Simulation summary

PBE+U gives Ba2YMn4O8 (barium yttrium manganese oxide) (Cmmm, #65) a unit-cell parameter a of 4.103 Å, a lattice constant b of 27.71 Å and a c-axis lattice parameter of 3.959 Å.

PBE predicts that Ag3Sb (silver antimonide) (Pmmn, #59) has an electronic DOS in a window of about ±0.2 eV centered on the Fermi energy of 0.252 states/eV per atom.

r2SCAN+D3(BJ) gives GeSn2N4 (P21/m) (+1.8% shear strain between [100] and [010]) a conduction-band effective mass of 0.15 m_e.

PBEsol gives intermetallic MnGa4 (Im-3m, #229) (+3.6% equibiaxial strain in (001)) a ρ of 6.274 g cm⁻³, an average nearest-neighbor distance of 2.432 Å, a d_min(Mn–first shell) of 2.432 Å, a distance from manganese to the furthest atom in its first coordination sphere of 2.432 Å and an out-of-plane strain normal to (001) of -2.032 %.